indium monophosphide (InP), Sn substituting for In, lowest-energy configuration for each charge state | HSE06 | principal value of the isotropic elastic dipole tensor, P, for q = +1 and E_F = E_VBM (positive = expansive): 0.6 eV
amorphous Ga-Zn oxide (Ga:Zn = 1:2), O atom (bonded to 1 Ga and 3 Zn; 2.71 Å from the defect) at an O vacancy holding one H (charge -1; as H on metal; the missing O was bonded to 1 Ga and 3 Zn; nearest metals Zn at 1.8 Å, Zn at 1.9 Å, Zn at 1.9 Å, Ga at 2.3 Å and Zn at 3.2 Å) | LAK on r²SCAN geometries (remark: such values missed their lab check; a learned potential made the glass; metals trap two of the electrons, and in HSE06 such forms are almost never as stable as charge +1) | ¹⁷O quadrupole coupling C_Q (eQV_zz/h): -2.41 MHz
hydroxylated m-ZrO₂(1̄11) slab with 4.5 bridge-bonded OH per nm² of surface, C atom (bonded to 3 H and C) of intact adsorbed butanal, coverage 0.75 × 10¹⁴ cm⁻² | HSE06 ΔSCF on r²SCAN+rVV10 geometries (remark: not checked against measurements; a bond of the surface opens) | core-level C 1s binding-energy shift (relative to C bonded to 3 H and C in gaseous butanal): -0.83 eV
sublimation Ga2(C2H6NO)2(Et)4(s) → Ga2(C2H6NO)2(Et)4(g) (C2H6NO has SMILES NCC[O-]), molecular solid, P21/c, 2 f.u. per primitive cell, assumed isostructural with the aluminum analogue | rev-vdW-DF2 (remark: this method missed its lab check on differences between like compounds; the molecule's bonding changes as it leaves the crystal; this functional's sublimation energies depend on the pseudopotentials) | static sublimation energy without vibrational contributions: 124.5 kJ/mol | enthalpy of sublimation at 298 K: 120.3 kJ/mol | energy cost of breaking up the lattice into free molecules without geometry relaxation: 145.9 kJ/mol | negative of the monomer deformation energy in the crystal (−E_def): -21.4 kJ/mol
rhombohedral lanthanum aluminium oxide [R3̄c], interstitial Si atom | r²SCAN with HSE06 band edges (remark: r2SCAN misplaces the host's 4f levels; a lower state may be missing; a charge may not be stable; the host's gap may be too narrow) | charge-state transition level (3+/2+) referenced to the VBM: 3.35 eV | charge-state transition level (3+/2+) under the CBM: 1.97 eV
hexagonal lanthanum sesquioxide, pair made of Zr substituting for La and F substituting for O, charge +1, spin 1/2, on the O site with 6 La at a mean 2.73 Å, about C1 symmetry, nucleus: La with 6 O at 2.32 to 2.66 Å and 1 F at 2.76 Å, 4.08 Å from the atom with the most spin | r²SCAN on HSE06 geometries | site spin magnetisation (Voronoi-cell integration): 0.008 electrons
Zr(NEtMe)4 adsorbed on bare TiN(111), ending in Ti, molecular adsorption, coverage 0.68 nm⁻² | r²SCAN+rVV10 (remark: the slab's magnetism is unchecked; the slab's magnetism is probably much exaggerated; at best metastable, as a reacted form is lower in r2SCAN+rVV10) | slab deformation energy: 0.15 eV | E(adsorbate in adsorbed geometry) − E(relaxed free adsorbate): 1.66 eV | interaction energy of the deformed adsorbate and surface: -5.31 eV | non-local dispersion part of the adsorption energy: -1.38 eV
gas-phase oxidative addition MoHCp(CO)2 + CH3CH2I → MoH(C2H5)CpI(CO)2 | r²SCAN-D4//ωB97X-D3(BJ) (remark: the same calculation in ωB97M-V missed its lab check on transition metals' reaction enthalpies) | enthalpy change of the reaction at 298 K: -133.7 kJ/mol
elemental silicon (Si), pair made of a substitutional Te dopant and a substitutional S dopant, μ_tot(q = +1) = 1 μB, μ_tot(q = 0) = 0 μB | HSE06 (remark: depends on the cell's size; such values missed their lab check) | Franck–Condon energy E_FC in final charge state +1, from the ground-state geometry of initial charge state 0: 0.01 eV | mean number of phonons emitted (Huang–Rhys factor) on relaxing in charge state +1 from the charge 0 geometry: 0.53 | effective vibrational quantum ħΩ at charge +1 along the generalized coordinate Q between charge states +1 and 0: 20 meV | Franck–Condon energy E_FC in final charge state 0, from the ground-state geometry of initial charge state +1: 0.01 eV | mean number of phonons emitted (Huang–Rhys factor) on relaxing in charge state 0 from the charge +1 geometry: 0.51 | effective vibrational quantum ħΩ at charge 0 along the generalized coordinate Q between charge states +1 and 0: 20 meV
F occupying the oxygen site in amorphous 1:3:2 In-Ga-Zn oxide, O site, pre-defect bonds 1.84/1.85 Å to Ga and 1.99 Å to Zn, E_F = E_C, vs. ½F₂ and ½O₂ | HISS (remark: a learned potential made the glass; not checked against measurements; one site in one model; it settled at another place or with other bonds) | energy of formation for charge state +1: 0.40 eV
first intermediate on the reaction path for Si–Ge cleavage by HF₂⁻(aq) in SiGe modeled as the SiH₂(GeH₃)-GeH₃ cluster, 6 further explicit waters, etchant at 1 mol/L, associative path; at this point: adduct | ωB97M-V/SMD//B3LYP-D4 | Wiberg bond order (WBO) of the silicon–germanium bond to the leaving group: 0.82 | IAO charge on the central Si atom: 0.54 e | q_IAO(leaving Ge): 0.05 e | new-bond Si–F Wiberg index: 0.24
cubic yttrium sesquioxide [Ia3̄], pair made of Zr substituting for Y and F substituting for O, charge +1, spin 1/2, on the Y site with 6 O at a mean 2.28 Å, about C1 symmetry, nucleus: O with 1 Zr at 2.25 Å and 3 Y at 2.29 to 2.34 Å, 2.25 Å from the atom with the most spin | HSE06 (remark: the sign means little, as η is near 1) | e²qQ/h for ¹⁷O: 0.73 MHz | η_EFG: 0.98
rutile SnO2 [P42/mnm], Mg on Sn's site, net spin 2 μB at charge 0 and 1 μB at charge -1 | DD-r²SCAN + one-dimensional multiphonon theory with HSE06 coupling (remark: the carrier changes its orbital on the way; from an extrapolated curve; near or past the s-wave limit, so it only shows fast capture; such values missed their lab check badly, and real capture can be far faster) | direct multiphonon hole capture cross-section at 300 K, charge state -1: 2.6e-13 cm²
a-InGaO (In:Ga = 3:1), O atom (bonded to 4 In; 2.51 Å from the defect) at an O vacancy with one H 2.3 Å away (charge -1; as H on metal; the missing O was bonded to 3 In; the metals nearest to the vacant site are In at 1.3 Å, In at 2.0 Å, In at 2.5 Å, In at 3.7 Å and In at 3.8 Å) | HSE06 on r²SCAN geometries (remark: such values missed their lab check; a learned potential made the glass; the structure isn't a minimum in HSE06; it may ionize in a larger cell; metals trap two of the electrons, and in HSE06 such forms are almost never as stable as charge +1; the sign means little, as η is near 1) | ¹⁷O quadrupole coupling C_Q (eQV_zz/h): -2.84 MHz
copper (Cu) [Fm3̄m], (100) cleavage through a layer of substitutional As on Cu sites, 1 As per 4 primitive in-plane unit cells (planar density 3.92 × 10¹⁴ cm⁻²), electrically neutral cell, fracture plane between layers initially 1.79 Å apart | PBEsol on rescaled r²SCAN geometries (remark: not checked against measurements) | relaxed work of separation W_sep (both surfaces combined): 2.95 J m-2
bilayer of a-HfO₂ on top of a-InGaZnO₄, added O atom (bonded to 3 Hf at 2.03 to 2.28 Å; 5.7 Å into the amorphous HfO2 from the interface) at interstitial O (charge -2; 5.8 Å into the amorphous HfO2 from the interface) in a stack | HSE06 (remark: one small model of the interface; includes a wider rearrangement of the stack; atoms move off their sites) | IAO atomic charge of oxygen in the electronic ground state: -0.77 e
amorphous In-Ga-Zn oxide (In:Ga:Zn = 1:3:6), Ga atom (bonded to 4 O; 2.59 Å from the defect) at interstitial H (charge -1; as a hydroxyl; nearest metals Zn at 2.4 Å, In at 2.6 Å, Ga at 2.6 Å, Ga at 2.6 Å and Zn at 2.7 Å) | r²SCAN (remark: not checked against measurements; a learned potential made the glass; metals trap two of the electrons, and in HSE06 such forms are almost never as stable as charge +1; without the cell's charged background, about 0.2 eV higher per unit of positive charge; with the core hole its sign may differ) | initial-state chemical shift of the Ga 1s binding energy from its mean in the defect-free film: -0.01 eV | Ga 1s BE shift (initial state only, same atom, defective minus pristine): 0.05 eV
the aqueous cleavage of the Mo-O bond of MoO2(OH)-OMoO2OH (a cluster model of MoO3) by oxalic acid, 3 further explicit waters, etchant at 1 mol/L, a path on which the metal first binds the new group | PBE0-D3(BJ)/SMD//B3LYP-D4 (remark: this method missed its lab check; rough, as its top isn't a saddle; the metal has fewer neighbors than in many solids, so may react far more easily than its film; the metal may hold too few waters; ωB97M-V's barriers on metals are below measured ones; forms with a further bridge, which can be much lower, were left out) | Gibbs free energy barrier at 25 °C (largest rise from the reactants or any preceding minimum): 38.9 kJ/mol | common logarithm of the transition-state theory (TST) rate per bond per second in 1 molar etchant at 25 °C: 6.0
amorphous In₂O₃ (a-In₂O₃), In atom (bonded to 6 O at 2.11 to 2.39 Å), pristine structure from quench run 5 | LAK on r²SCAN geometries (remark: such values missed their lab check, which had only other elements; a learned potential made the glass) | ¹¹⁵In quadrupole coupling C_Q (eQV_zz/h): -111 MHz
alpha-quartz silicon(IV) oxide, interstitial F atom, overall spin moment 0 μB when the defect charge is +1, 1 μB when it is 0, metastable arrangement when it is +1 | HSE06 (remark: the same atoms are lower as another defect) | charge-state transition level (+/0) referenced to the VBM: 0.72 eV | charge-state transition level (+/0) under the CBM: 7.10 eV
an As vacancy with added F near the interface of pseudomorphic In0.5Ga0.5As on InP(001), 0.8 Å into the In0.5Ga0.5As from interface 1 | HSE06 (remark: one site in one model; one charge is only metastable; this method missed its lab check) | ε(+2/+1) − E_VBM, In₀.₅Ga₀.₅As: 0.56 eV
zinc telluride (ZnTe), interstitial H atom, μ_tot(q = 0) = 1 μB, μ_tot(q = -1) = 0 μB | r²SCAN (remark: one charge is never the lowest (negative U); one vibration describes it poorly; such values missed their lab check) | effective vibrational quantum ħΩ at charge 0 along the generalized coordinate Q between charge states 0 and -1: 17 meV | mean number of phonons emitted (Huang–Rhys factor) on relaxing in charge state -1 from the charge 0 geometry: 79 | effective vibrational quantum ħΩ at charge -1 along the generalized coordinate Q between charge states 0 and -1: 20 meV
Sb-doped Σ3 (112)[11̄0] symmetric tilt grain boundary in bcc Mo, areal solute density 1/0.73 nm⁻² | r²SCAN (remark: only its sign was checked against measurements) | Rice-Wang embrittlement energy per solute atom, signed negative for embrittlers and positive for cohesion enhancers, solute at its lowest-energy site on either fracture surface: -2.92 eV | ΔW_sep per unit area with the solute on its preferred fracture surface, at the most stable site: -0.64 J m-2
M-phase (P21/c) ZrO₂ (001) film with 6 layers of metal ions and vacuum on both sides, (2×1) surface supercell, unpassivated, 1 Ta_Zr + 1 N_O per 54 Å², dopants in the subsurface (second) cation layer | LDA on r²SCAN+rVV10 geometries (remark: not checked against measurements) | doping energy with monoclinic TaON as Ta reservoir and monoclinic ZrO₂ as product phase: 0.571 eV per Ta | doping-induced shift of the dopant-side vacuum level relative to the far-side vacuum level: 0.24 eV
the reaction Ni(CO)4* → Ni(CO)3* + CO* on Ni-terminated δ-Ni2Si(100) (axes b < a < c) precovered with 3.8 CO per nm², 1.05 nm² cell | rev-vdW-DF2 (remark: this method missed its lab check on clean surfaces' barriers; the layer rearranges into a higher form than its reference, and a lower one may exist; it may split as it lands; only an estimate, as no saddle converged) | E_a from the adsorbed reactant: 0.07 eV
dangling-bond C adatom (over second-layer C, Si3 backbonds) near N-treated SiO₂/4H-SiC on the polar faces, 0.5 Å into the amorphous SiO2 from interface 1, the Si face, (0001), of 4H-SiC against nitrided SiO2, total charge -1, reaction: C-H + H in a bond of the channel → bare C + H2 | r²SCAN + transition-state theory with a kT/h prefactor (remark: one path at one site in one model; the bonds that change differ from those named; a lower spin state wasn't relaxed; the same calculation in HSE06 missed its lab check) | lg(k_f/s⁻¹), ZPE-corrected, at 125 °C: -39.4 | lg(k_f/s⁻¹), ZPE-corrected, at 400 °C: -17.8 | base-10 logarithm of the reverse rate constant (s⁻¹) including zero-point energy at 125 °C: 1.8 | base-10 logarithm of the reverse rate constant (s⁻¹) including zero-point energy at 400 °C: 6.6
alpha-aluminum(III) oxide [R3̄c], interstitial Ir atom, charge +2, spin 1/2, about Ci symmetry, nucleus: Al with 6 O at 1.81 to 1.99 Å, 3.75 Å from the atom with the most spin, mean of 2 alike | HSE06 | ²⁷Al quadrupolar coupling constant: -4.92 MHz | η_EFG: 0.49 | site spin magnetisation (Voronoi-cell integration): 0.004 electrons | PAW-sphere s spin population of the atom: 0.001 electrons | integrated p spin density inside the atomic PAW sphere: 0.002 electrons | N_d↑ − N_d↓ in the atom's PAW sphere: 0.001 electrons
amorphous In-Ga-Zn oxide (In:Ga:Zn = 4:1:1), Ga atom (with a share of the trapped electrons; neighbours O at 1.91, 1.92 and 1.95 Å; nearest metal In at 2.82 Å; 2.52 Å from the defect) at an O vacancy holding one H (charge -1; as H on metal; the missing O was bonded to 2 In, 1 Ga and 1 Zn; nearest metals Zn at 2.0 Å, In at 2.2 Å, In at 2.3 Å, Ga at 2.5 Å and Ga at 3.3 Å) | r²SCAN (remark: a learned potential made the glass; it may ionize in a larger cell; metals trap two of the electrons, and in HSE06 such forms are almost never as stable as charge +1) | n_s(defect) − n_s(no defect) within the same atom's sphere: 0.09
bare InAs(110) surface, etch step *AsH2 + *AsH → *As + AsH3(g) (AsH3 forming from AsH2 and a neighbouring AsH; once the site has reacted with 3 HBr), 1.57 nm^2 surface supercell | rev-vdW-DF2//r²SCAN+rVV10 (remark: not checked against measurements; other bonds change too; the initial surface may have a lower form) | reaction energy to separated products at the most favorable site found: 0.19 eV
clean Si₀.₅Ge₀.₅(100)-p(2×2) with buckled dimers, surface Si atom (bonded to Si and Ge, and to 2 O of the adsorbate; 0.4 Å below the adsorbate-free surface's top heavy atom) beside reacted H2O2 (split into OH (on Ge and Si) and OH (on Si)), coverage 0.82 × 10¹⁴ cm⁻² | r²SCAN ΔSCF on r²SCAN+rVV10 geometries (remark: one random arrangement of the alloy; other products may be lower) | Si 2p3/2 core ionization energy (relative to the vacuum level of the surface with no adsorbate, calibrated using one experimental peak): 106.02 eV | XPS chemical shift of Si 2p3/2 from the substrate component: 1.81 eV | Si 2p3/2 initial-state shift vs. the substrate line: 1.08 eV | relaxation contribution to the Si 2p3/2 chemical shift with respect to the substrate peak: 0.73 eV
fluorinated monoclinic HfO2(-111), with 18.3 F per nm², surface Hf atom (bonded to 3 O and 4 F, and to O of the adsorbate; 2.1 Å below the adsorbate-free surface's top heavy atom) beside intact adsorbed H2O, coverage 0.76 per nm² | HSE06 ΔSCF on r²SCAN+rVV10 geometries (remark: its lab check passed, but had no case like this; the surface is metastable, as it has a lower form; its calibration, in a metal, may not carry over; a bond of the surface opens; less sure for a transition metal in a compound) | Hf 4f7/2 core ionization energy (relative to the vacuum level of the surface with no adsorbate, calibrated using one experimental peak): 25.02 eV
carborundum (SiC) [F4̄3m], substitutional O on the C site at the Si core of the Lomer edge dislocation, Burgers vector 1/2⟨110⟩, line along ⟨110⟩, glide plane (001), core structure: 5/7 ring, one defect per 12.3 Å of line | HSE06 on r²SCAN geometries (remark: not checked against measurements; the crystal between the cell's cores is strongly sheared) | stable q (core site, E_F − E_V = E_g/2): 2 e | thermodynamically stable defect charge state in bulk, midgap Fermi level: 2 e | charge transition level ε(+2/+1) at the dislocation core, relative to the bulk VBM: 1.62 eV | charge transition level ε(+1/0) at the dislocation core, relative to the bulk VBM: 1.89 eV | +2/+1 charge-state transition energy in the bulk crystal, away from the dislocation, referenced to the bulk valence band edge: 1.88 eV | +1/0 charge-state transition energy in the bulk crystal, away from the dislocation, referenced to the bulk valence band edge: 2.18 eV